When In5 Sr1 in #191 (sheared by +3.38% between the [11-20] and [0001] axes) is calculated with rev-vdW-DF2, the density of states within about 0.2 eV of the Fermi level is 0.495 states/eV per atom.
We ran HSE06 on Ni1 Si3 Sr2 in #25 and found that its density of states within about 0.2 eV of the Fermi level is 0.246 states/eV per atom, its shear modulus (Hill average) is 47.32 GPa, its Young's modulus (Hill average) is 115.7 GPa, its Poisson's ratio (Hill average) is 0.223, its longitudinal speed of sound in a polycrystal is 5.765 km/s and its transverse speed of sound in a polycrystal is 3.444 km/s.